{"formula": "a-GaZnO (Ga:Zn = 1:1)", "case": "O atom (bonded to 1 Ga and 2 Zn; 3.62 Å from the defect) at interstitial H (charge -1; as a hydroxyl; nearest metals Zn at 2.4 Å, Zn at 2.5 Å, Ga at 2.6 Å, Ga at 2.8 Å and Zn at 3.0 Å)", "xc": "HSE06 on r2SCAN geometries", "remark": "such values missed their lab check; a learned potential made the glass; metals trap two of the electrons; includes a lasting rearrangement of the glass; the sign means little, as η is near 1", "electric quadrupole coupling constant C_Q of the O-17 nucleus [MHz]": 4.94}
{"formula": "amorphous InGaZnO_x (In/Ga/Zn molar ratio 3/1/1)", "case": "O atom (bonded to 3 In and 1 Zn; 2.87 Å from the defect) at an O vacancy (charge +2; the missing O was bonded to 2 In, 1 Ga and 1 Zn; nearest metals Zn at 2.3 Å, In at 2.5 Å, In at 2.7 Å, Ga at 2.9 Å and In at 3.1 Å)", "xc": "LAK on r2SCAN geometries", "remark": "such values missed their lab check; a learned potential made the glass", "electric quadrupole coupling constant C_Q of the O-17 nucleus [MHz]": 1.34}
{"formula": "Ga2O3 in the amorphous phase", "case": "O atom (bonded to 3 Ga; 2.90 Å from the defect) at an O vacancy (charge 0; the missing O was bonded to 3 Ga; nearest metals Ga at 1.4 Å, Ga at 1.7 Å, Ga at 2.5 Å, Ga at 3.3 Å and Ga at 3.4 Å)", "xc": "HSE06 on r2SCAN geometries", "remark": "such values missed their lab check; a learned potential made the glass", "electric quadrupole coupling constant C_Q of the O-17 nucleus [MHz]": 5.69}
{"formula": "amorphous InGaZnO_x (In/Ga/Zn molar ratio 2/3/1)", "case": "O atom (bonded to 2 In and 2 Ga; to 1 In and 2 Ga without the defect; 3.08 Å from the defect) at interstitial H (charge -1; as a hydroxyl; nearest metals In at 2.6 Å, In at 2.7 Å, In at 2.7 Å, In at 2.8 Å and In at 2.9 Å)", "xc": "HSE06 on r2SCAN geometries", "remark": "such values missed their lab check; a learned potential made the glass; it may ionize in a larger cell; metals trap two of the electrons, and in HSE06 such forms are almost never as stable as charge +1; includes a lasting rearrangement of the glass", "electric quadrupole coupling constant C_Q of the O-17 nucleus [MHz]": 3.49}
{"formula": "a-InGaO (In:Ga = 1:5)", "case": "O atom (neighbours Ga at 1.95 Å (which has 5 O), Ga at 2.01 Å (6 O), In at 2.07 Å (5 O), Ga at 2.26 Å (4 O); 2.57 Å from the defect) at interstitial H (charge -1; as H on metal; nearest metals Ga at 1.6 Å, In at 2.1 Å, Ga at 3.0 Å, Ga at 3.0 Å and Ga at 3.3 Å)", "xc": "r²SCAN", "remark": "such values missed their lab check; a learned potential made the glass; usually not the lowest form at this charge", "electric quadrupole coupling constant C_Q of the O-17 nucleus [MHz]": 4.04, "EFG asymmetry parameter η": 0.82}
{"formula": "a-GaZnO (Ga:Zn = 2:1)", "case": "O atom (bonded to 2 Ga and 2 Zn; 3.70 Å from the defect) at an O vacancy holding one H (charge -1; as H on metal; the missing O was bonded to 2 Ga and 1 Zn; nearest metals Ga at 1.6 Å, Zn at 1.8 Å, Ga at 3.1 Å, Zn at 3.4 Å and Ga at 3.5 Å)", "xc": "LAK on r2SCAN geometries", "remark": "such values missed their lab check; a learned potential made the glass; metals trap two of the electrons", "electric quadrupole coupling constant C_Q of the O-17 nucleus [MHz]": -2.38}
{"formula": "a-InGaO (In:Ga = 1:2)", "case": "O atom (bonded to 2 In and 1 Ga; 3.50 Å from the defect) at an O vacancy holding one H (charge -1; as H on metal; the missing O was bonded to 2 In and 1 Ga; nearest metals In at 1.6 Å, Ga at 1.8 Å, In at 2.5 Å, Ga at 3.1 Å and Ga at 3.3 Å)", "xc": "HSE06 on r2SCAN geometries", "remark": "such values missed their lab check; a learned potential made the glass; metals trap two of the electrons, and in HSE06 such forms are almost never as stable as charge +1", "electric quadrupole coupling constant C_Q of the O-17 nucleus [MHz]": 5.63}
{"formula": "amorphous In-Ga-Zn oxide (In:Ga:Zn = 5:1:6)", "case": "O atom (bonded to 1 In, 1 Ga and 2 Zn; 3.53 Å from the defect) at an O vacancy holding two H (charge 0; as two H on metals; the missing O was bonded to 4 Zn; nearest metals Zn at 1.9 Å, Zn at 1.9 Å, Zn at 1.9 Å, Zn at 2.2 Å and Ga at 3.5 Å)", "xc": "r²SCAN", "remark": "such values missed their lab check; a learned potential made the glass", "electric quadrupole coupling constant C_Q of the O-17 nucleus [MHz]": -3.86, "EFG asymmetry parameter η": 0.68}
{"formula": "amorphous InGaZnO_x (In/Ga/Zn molar ratio 1/4/1)", "case": "O atom (bonded to 2 In, 1 Ga and 1 Zn; 3.52 Å from the defect) at an O vacancy (charge +2; the missing O was bonded to 3 Ga; nearest metals Ga at 2.4 Å, Ga at 2.8 Å, Ga at 2.9 Å, Ga at 3.2 Å and Ga at 3.3 Å)", "xc": "HSE06 on r2SCAN geometries", "remark": "such values missed their lab check; a learned potential made the glass; includes a lasting rearrangement of the glass", "electric quadrupole coupling constant C_Q of the O-17 nucleus [MHz]": 2.72}
{"formula": "amorphous InGaZnO_x (In/Ga/Zn molar ratio 1/2/1)", "case": "O atom (bonded to 1 In and 2 Ga; 3.61 Å from the defect) at an O vacancy holding two H (charge +2; as one H on metal and a hydroxyl; the missing O was bonded to 1 In, 1 Ga and 1 Zn; nearest metals Zn at 1.9 Å, Ga at 2.1 Å, In at 2.9 Å, Ga at 3.3 Å and Ga at 3.3 Å)", "xc": "r²SCAN", "remark": "such values missed their lab check; a learned potential made the glass", "electric quadrupole coupling constant C_Q of the O-17 nucleus [MHz]": -3.73, "EFG asymmetry parameter η": 0.88}
{"formula": "amorphous In-Ga-Zn oxide (In:Ga:Zn = 2:1:2)", "case": "O atom (bonded to 2 In and 2 Zn at 2.05 to 2.16 Å), defect-free, quenched sample 7", "xc": "HSE06 on r2SCAN geometries", "remark": "such values missed their lab check; a learned potential made the glass; the sign means little, as η is near 1", "electric quadrupole coupling constant C_Q of the O-17 nucleus [MHz]": -2.46}
{"formula": "a-GaZnO (Ga:Zn = 5:1)", "case": "O atom (bonded to 2 Ga and 1 Zn at 1.82 to 1.93 Å), quenched structure 4, no defects", "xc": "HSE06 on r2SCAN geometries", "remark": "such values missed their lab check; a learned potential made the glass", "electric quadrupole coupling constant C_Q of the O-17 nucleus [MHz]": 5.89}
{"formula": "InGaZnO4 (amorphous, quench rate = 3 K/ps)", "case": "O atom (bonded to 1 Ga and 2 Zn; to 1 Ga and 3 Zn without the defect; 2.35 Å from the defect) at an O vacancy holding two H (charge 0; as two H on metals; the missing O was bonded to 2 In and 2 Zn; nearest metals In at 2.0 Å, Zn at 2.0 Å, Zn at 2.2 Å, In at 2.7 Å and Ga at 3.3 Å)", "xc": "LAK on r2SCAN geometries", "remark": "such values missed their lab check; a learned potential made the glass", "electric quadrupole coupling constant C_Q of the O-17 nucleus [MHz]": 5.01}
{"formula": "amorphous InGaZnO_x (In/Ga/Zn molar ratio 2/1/1)", "case": "O atom (bonded to 2 In and 1 Ga; 2.05 Å from the defect) at interstitial H (charge -1; as a hydroxyl; nearest metals Zn at 2.4 Å, Zn at 2.4 Å, Ga at 2.8 Å, In at 2.9 Å and Ga at 3.0 Å)", "xc": "LAK on r2SCAN geometries", "remark": "such values missed their lab check; a learned potential made the glass; it may ionize in a larger cell; metals trap two of the electrons, and in HSE06 such forms are almost never as stable as charge +1", "electric quadrupole coupling constant C_Q of the O-17 nucleus [MHz]": 3.52}
{"formula": "amorphous InGaZnO_x (In/Ga/Zn molar ratio 10/1/1)", "case": "O atom (bonded to 3 In and 1 Zn; 3.62 Å from the defect) at an O vacancy holding two H (charge 0; as two H on metals; the missing O was bonded to 2 Ga and 1 Zn; nearest metals Ga at 1.6 Å, Ga at 2.1 Å, Zn at 2.1 Å, Ga at 3.2 Å and In at 3.5 Å)", "xc": "LAK on r2SCAN geometries", "remark": "such values missed their lab check; a learned potential made the glass; includes a lasting rearrangement of the glass", "electric quadrupole coupling constant C_Q of the O-17 nucleus [MHz]": 1.37}
{"formula": "a-InZnO (In:Zn = 1:1)", "case": "O atom (bonded to 3 In and 1 Zn; 3.44 Å from the defect) at an O vacancy (charge +2; the missing O was bonded to 4 In; nearest metals In at 2.2 Å, In at 2.3 Å, In at 2.4 Å, In at 2.8 Å and Zn at 3.2 Å)", "xc": "LAK on r2SCAN geometries", "remark": "such values missed their lab check; a learned potential made the glass; the sign means little, as η is near 1", "electric quadrupole coupling constant C_Q of the O-17 nucleus [MHz]": -1.79}
{"formula": "amorphous In-Ga-Zn oxide (In:Ga:Zn = 3:1:2)", "case": "O atom (bonded to 2 In and 2 Zn; 2.72 Å from the defect) at an O vacancy holding one H (charge -1; as H on metal; the missing O was bonded to 3 In and 1 Ga; nearest metals In at 2.0 Å, Ga at 2.1 Å, In at 2.2 Å, In at 2.2 Å and Zn at 3.3 Å)", "xc": "LAK on r2SCAN geometries", "remark": "such values missed their lab check; a learned potential made the glass; it may ionize in a larger cell; metals trap two of the electrons, and in HSE06 such forms are almost never as stable as charge +1", "electric quadrupole coupling constant C_Q of the O-17 nucleus [MHz]": 2.33}
{"formula": "a-InGaO (In:Ga = 2:1)", "case": "O atom (bonded to 2 In and 2 Ga; 3.86 Å from the defect) at an O vacancy (charge +2; the missing O was bonded to 1 In and 2 Ga; nearest metals Ga at 2.1 Å, Ga at 2.2 Å, In at 2.3 Å, Ga at 3.2 Å and In at 3.5 Å)", "xc": "HSE06 on r2SCAN geometries", "remark": "such values missed their lab check; a learned potential made the glass", "electric quadrupole coupling constant C_Q of the O-17 nucleus [MHz]": -2.18}
{"formula": "amorphous InGaZnO_x (In/Ga/Zn molar ratio 4/2/3)", "case": "O atom (bonded to 2 In, 1 Ga and 1 Zn; to 1 In, 1 Ga and 1 Zn without the defect; 3.39 Å from the defect) at an O vacancy (charge 0; the missing O was bonded to 1 In, 1 Ga and 1 Zn; nearest metals Ga at 1.7 Å, Zn at 1.9 Å, In at 2.4 Å, Zn at 3.0 Å and Zn at 3.5 Å)", "xc": "HSE06 on r2SCAN geometries", "remark": "such values missed their lab check; a learned potential made the glass", "electric quadrupole coupling constant C_Q of the O-17 nucleus [MHz]": -2.58}
{"formula": "a-GaZnO (Ga:Zn = 1:5)", "case": "O atom (bonded to 1 Ga and 3 Zn; 3.01 Å from the defect) at interstitial H (charge -1; as H on metal; nearest metals Zn at 1.6 Å, Zn at 1.7 Å, Zn at 2.7 Å, Zn at 2.9 Å and Zn at 3.0 Å)", "xc": "r²SCAN", "remark": "such values missed their lab check; a learned potential made the glass; usually not the lowest form at this charge; includes a lasting rearrangement of the glass", "electric quadrupole coupling constant C_Q of the O-17 nucleus [MHz]": -2.63, "EFG asymmetry parameter η": 0.53}
{"formula": "amorphous In-Ga-Zn oxide (In:Ga:Zn = 2:1:3)", "case": "O atom (bonded to 2 Ga and 2 Zn; 3.99 Å from the defect) at an O vacancy holding one H (charge -1; as H on metal; the missing O was bonded to 2 In, 1 Ga and 1 Zn; nearest metals In at 1.8 Å, In at 2.2 Å, Ga at 2.4 Å, Zn at 2.8 Å and Zn at 3.4 Å)", "xc": "HSE06 on r2SCAN geometries", "remark": "such values missed their lab check; a learned potential made the glass; it may ionize in a larger cell; metals trap two of the electrons, and in HSE06 such forms are almost never as stable as charge +1; includes a lasting rearrangement of the glass", "electric quadrupole coupling constant C_Q of the O-17 nucleus [MHz]": 2.23}
{"formula": "amorphous In-Zn oxide (In:Zn = 1:5)", "case": "O atom (bonded to 4 Zn; 3.05 Å from the defect) at an O vacancy holding one H (charge -1; as H on metal; the missing O was bonded to 1 In and 3 Zn; nearest metals Zn at 1.9 Å, Zn at 2.0 Å, Zn at 2.1 Å, In at 2.6 Å and Zn at 3.1 Å)", "xc": "LAK on r2SCAN geometries", "remark": "such values missed their lab check; a learned potential made the glass; metals trap two of the electrons, and in HSE06 such forms are almost never as stable as charge +1", "electric quadrupole coupling constant C_Q of the O-17 nucleus [MHz]": -1.72}
{"formula": "amorphous InGaZnO_x (In/Ga/Zn molar ratio 1/1/2)", "case": "O atom (bonded to 1 In, 1 Ga and 2 Zn at 1.79 to 2.39 Å), quenched structure 7, no defects", "xc": "r²SCAN", "remark": "such values missed their lab check; a learned potential made the glass", "electric quadrupole coupling constant C_Q of the O-17 nucleus [MHz]": 3.14, "EFG asymmetry parameter η": 0.64}
{"formula": "In2O3 in the amorphous phase", "case": "O atom (bonded to 4 In; 2.76 Å from the defect) at an O vacancy holding two H (charge 0; as two H on metals; the missing O was bonded to 4 In; nearest metals In at 2.0 Å, In at 2.2 Å, In at 2.3 Å, In at 2.4 Å and In at 3.3 Å)", "xc": "r²SCAN", "remark": "such values missed their lab check; a learned potential made the glass", "electric quadrupole coupling constant C_Q of the O-17 nucleus [MHz]": 1.46, "EFG asymmetry parameter η": 0.88}
{"formula": "a-InGaO (In:Ga = 1:1)", "case": "O atom (bonded to 2 In and 1 Ga at 1.83 to 2.12 Å), quenched structure 6, no defects", "xc": "r²SCAN", "remark": "such values missed their lab check; a learned potential made the glass", "electric quadrupole coupling constant C_Q of the O-17 nucleus [MHz]": -2.17, "EFG asymmetry parameter η": 0.85}
{"formula": "amorphous InGaZnO_x (In/Ga/Zn molar ratio 1/3/2)", "case": "O atom (bonded to 3 Ga and 1 Zn; to 1 Ga and 3 Zn without the defect; 2.30 Å from the defect) at an O vacancy with one H 3.6 Å away (charge -1; as H on metal; the missing O was bonded to 1 Ga and 3 Zn; the metals nearest to the vacant site are Zn at 1.2 Å, Ga at 1.6 Å, Zn at 2.4 Å, Ga at 3.0 Å and Ga at 3.5 Å)", "xc": "HSE06 on r2SCAN geometries", "remark": "such values missed their lab check; a learned potential made the glass; metals trap two of the electrons, and in HSE06 such forms are almost never as stable as charge +1", "electric quadrupole coupling constant C_Q of the O-17 nucleus [MHz]": 1.96}
{"formula": "a-InZnO (In:Zn = 2:1)", "case": "O atom (bonded to 2 In and 2 Zn; 2.76 Å from the defect) at interstitial H (charge -1; as H on metal; nearest metals Zn at 1.7 Å, In at 2.0 Å, Zn at 2.5 Å, In at 3.1 Å and In at 3.3 Å)", "xc": "HSE06 on r2SCAN geometries", "remark": "such values missed their lab check; a learned potential made the glass; usually not the lowest form at this charge; includes a lasting rearrangement of the glass", "electric quadrupole coupling constant C_Q of the O-17 nucleus [MHz]": -2.27}
{"formula": "a-InZnO (In:Zn = 1:2)", "case": "O atom (neighbours Zn at 2.03 Å (which has 4 O), In at 2.09 Å (4 O), In at 2.11 Å (5 O); 2.53 Å from the defect) at an O vacancy holding one H (charge +1; as H on metal; the missing O was bonded to 2 In and 1 Zn; nearest metals Zn at 1.8 Å, In at 2.0 Å, In at 2.3 Å, In at 3.2 Å and Zn at 3.5 Å)", "xc": "r²SCAN", "remark": "such values missed their lab check; a learned potential made the glass; the sign means little, as η is near 1", "electric quadrupole coupling constant C_Q of the O-17 nucleus [MHz]": -5.44, "EFG asymmetry parameter η": 0.93}
{"formula": "amorphous In-Ga-Zn oxide (In:Ga:Zn = 3:2:1)", "case": "O atom (bonded to 3 In and 1 Ga at 1.87 to 2.31 Å), defect-free, quenched sample 5", "xc": "HSE06 on r2SCAN geometries", "remark": "such values missed their lab check; a learned potential made the glass; the sign means little, as η is near 1", "electric quadrupole coupling constant C_Q of the O-17 nucleus [MHz]": -1.94}
{"formula": "amorphous InGaZnO_x (In/Ga/Zn molar ratio 1/1/4)", "case": "O atom (bonded to 1 In and 3 Zn at 1.97 to 2.26 Å), quenched structure 5, no defects", "xc": "HSE06 on r2SCAN geometries", "remark": "such values missed their lab check; a learned potential made the glass", "electric quadrupole coupling constant C_Q of the O-17 nucleus [MHz]": 2.73}
{"formula": "amorphous InGaZnO_x (In/Ga/Zn molar ratio 5/1/3)", "case": "O atom (bonded to 4 In; 2.78 Å from the defect) (the higher in coupling of 2 such) at an O vacancy (charge 0; the missing O was bonded to 4 In; nearest metals In at 1.8 Å, In at 1.9 Å, In at 1.9 Å, In at 3.6 Å and In at 3.7 Å)", "xc": "r²SCAN", "remark": "such values missed their lab check; a learned potential made the glass", "electric quadrupole coupling constant C_Q of the O-17 nucleus [MHz]": 2.30, "EFG asymmetry parameter η": 0.40}
{"formula": "amorphous In-Zn oxide (In:Zn = 5:1)", "case": "O atom (bonded to 4 In; 3.18 Å from the defect) at an O vacancy holding one H (charge +1; as H on metal; the missing O was bonded to 3 In; nearest metals In at 1.9 Å, In at 2.0 Å, In at 2.1 Å, In at 3.6 Å and In at 3.7 Å)", "xc": "HSE06 on r2SCAN geometries", "remark": "such values missed their lab check; a learned potential made the glass; the sign means little, as η is near 1", "electric quadrupole coupling constant C_Q of the O-17 nucleus [MHz]": 2.11}